Calculated properties

1. La6Ag5Al, (010) slab, film thickness ~8 Å, {110}-oriented with respect to the parent cubic axes, Zn in place of the outermost Ag: HSE12s calculated electronic band gap 0.00 eV